DFT results

hexagonal Co$_{2}$RhBi$_{3}$ (space group P6$_{3}$/mcm, No. 193)
functional: r2SCAN+rVV10
elastic shear modulus: 44 GPa
E-modulus: 115 GPa

orthorhombic BeAlAsTe (space group Pmn2$_{1}$, No. 31)
functional: r2SCAN+rVV10
elastic shear modulus: 44 GPa
E-modulus: 108 GPa

hexagonal Nb$_{3}$MoN$_{4}$ (space group P-6m2, No. 187)
functional: r²SCAN
elastic shear modulus: 220 GPa
E-modulus: 543 GPa

orthorhombic PbScO(BO$_{3}$) (space group Pnma, No. 62)
functional: r2SCAN+U+rVV10
elastic shear modulus: 37.9 GPa
E-modulus: 98 GPa

Cu3GeSi2O9 (space group P21/m)
functional: r2SCAN+U
elastic shear modulus: 28 GPa
E-modulus: 71 GPa

Fe4AlGeSi3 (space group P4mm)
functional: r²SCAN
elastic shear modulus: 145 GPa
E-modulus: 357 GPa

Sr4Tc5O15 (space group P4/m)
functional: r²SCAN
elastic shear modulus: 92 GPa
E-modulus: 238 GPa

rhombohedral YCrO$_{3}$ (space group R3c, No. 161)
functional: r2SCAN+U
elastic shear modulus: 87 GPa
E-modulus: 222 GPa

tetragonal Cu$_{5}$MgCo$_{12}$O$_{24}$ (space group I-4m2, No. 119)
functional: r2SCAN+U
elastic shear modulus: 88 GPa
E-modulus: 231 GPa

tetragonal BaSr$_{3}$Ti$_{2}$Tc$_{2}$O$_{12}$ (space group P4/mmm, No. 123)
functional: r²SCAN
elastic shear modulus: 109 GPa
E-modulus: 274 GPa

Sr4CaO5 (space group I4/m)
functional: r²SCAN
elastic shear modulus: 63 GPa
E-modulus: 155 GPa

monoclinic BiMnTeO$_{6}$ (space group P2$_{1}$/c, No. 14)
functional: r2SCAN+U
elastic shear modulus: 56 GPa
E-modulus: 144 GPa

Ba2ZnTeO6 (space group Fm-3m)
functional: r2SCAN+rVV10
elastic shear modulus: 65 GPa
E-modulus: 169 GPa

YMgRu3Zn (space group R3m)
functional: r²SCAN
elastic shear modulus: 28 GPa
E-modulus: 79 GPa

cubic BaMo$_{2}$O$_{4}$ (space group Fd-3m, No. 227)
functional: r2SCAN+U
elastic shear modulus: 24 GPa
E-modulus: 67 GPa

monoclinic Cr$_{2}$Ti$_{3}$SiO$_{10}$ (space group C2, No. 5)
functional: r2SCAN+U
elastic shear modulus: 71 GPa
E-modulus: 183 GPa

orthorhombic ErCoGe (space group Pnma, No. 62)
functional: r²SCAN
elastic shear modulus: 70 GPa
E-modulus: 170 GPa

orthorhombic YCoO$_{3}$ (space group Pnma, No. 62)
functional: r2SCAN+U
elastic shear modulus: 111 GPa
E-modulus: 285 GPa

cubic Co$_{3}$Ni (space group Pm-3m, No. 221)
functional: r²SCAN
elastic shear modulus: 87 GPa
E-modulus: 230 GPa

triclinic SrCuF$_{6}$ (space group P-1, No. 2)
functional: r²SCAN
elastic shear modulus: 23 GPa
E-modulus: 60 GPa

Nb3As (space group P42/n)
functional: r²SCAN
elastic shear modulus: 68 GPa
E-modulus: 181 GPa

triclinic K$_{8}$MnGa$_{4}$Al$_{3}$O$_{16}$(OH)$_{4}$ (space group P1, No. 1)
functional: r²SCAN
elastic shear modulus: 19 GPa
E-modulus: 50 GPa

orthorhombic Ti$_{3}$Ru$_{2}$Ir$_{3}$Si$_{2}$O$_{20}$ (space group Cmmm, No. 65)
functional: r2SCAN+U
elastic shear modulus: 130 GPa
E-modulus: 338 GPa

orthorhombic Cr$_{4}$CH$_{2}$ (space group Pbam, No. 55), non-spin-polarized
functional: r²SCAN
elastic shear modulus: 178 GPa
E-modulus: 441 GPa